Computed values

Within one-shot HSE06 on r²SCAN+rVV10 orbitals and geometries, a free-standing (011) slab of polar orthorhombic (Pca21) ZrO₂ with 8 cation layers (polar axis [001], (1×2) surface cell of 76 Å² with 1 × (F⁻ adsorbed on the P+ surface, F substituted for O on the P− surface)) (remark: this method missed its lab check; it may have no barrier to the lower form; only metastable; the k-mesh can miss a band edge) is found to have an ionisation potential from the bulk valence band maximum at the positively polarised face of 8.35 eV and an E_vac − E_VBM(bulk) at the negative polar surface of 8.16 eV.

Within r²SCAN+rVV10, an unsupported 5-cation-layer HfO₂ (211) slab cleaved from the antipolar Pbca phase (indexed with a = 10.0 Å, b = 5.2 Å, c = 5.0 Å, clean slab biaxially strained by -1.5%) (remark: not checked against measurements; the k-mesh can miss a band edge) is found to have a mean IE of the two faces of 7.17 eV, an average electron affinity (EA) of the top and bottom surfaces of 2.83 eV and a computed E_gap (counting any surface states) of 4.3 eV.

a free-standing (111) film of 2 cation layers cut from polar orthorhombic (Pca21) Hf0.5Zr0.5O2 (polar axis c, Hf and Zr in alternate planes, with 4 × (O replaced by 2 F) on each face per 45 Å² cell) was studied in HSE06 on r²SCAN+rVV10 geometries (remark: not checked against measurements; it may have no barrier to the lower form; only metastable; the k-mesh can miss a band edge), where its ionization energy at the positive polar face equals 10.35 eV, its IP (P⁻ surface) equals 10.81 eV, its E_vac − E_CBM at the positive polar face equals 4.68 eV, its Eea (negatively polarised face) equals 5.14 eV and its computed E_gap (counting any surface states) equals 5.7 eV.